Computed values

Task: estimate the HSE06@PBE result for AlBP2 (R3m).
Answer: calculated smallest direct gap 2.370 eV

Q: What does HSE06 give for CdSeTeZn (R3m)?
A: The calculated smallest direct gap is 0.839 eV.

Q: What does LDA give for AsBaLi (P-6m2)?
A: The calculated smallest direct gap is 0.563 eV.

Q: What does RPBE give for AlN2Sc (R3m)?
A: The calculated smallest direct gap is 3.272 eV.

Q: What does PBEsol give for zincblende cadmium sulfide (-2.4% biaxial strain parallel to (001))?
A: The calculated smallest direct gap is 0.927 eV.
When unstrained CdS (cubic, F-43m) is measured, the band gap is 2.5 eV (298 K).

Q: What does PW91 give for YScIn2N4 (I-4m2)?
A: The calculated smallest direct gap is 1.280 eV.

Q: What does HSE06 give for GaN2Sc (P3m1) (pressurized to 10 GPa)?
A: The calculated smallest direct gap is 3.763 eV.

Task: estimate the HSE06@PBE result for lithium nitrate (LiNO3) (R-3c) ((0001) biaxial strain, ε∥ = +2.4%, ε⊥ = 0).
Answer: calculated smallest direct gap 5.591 eV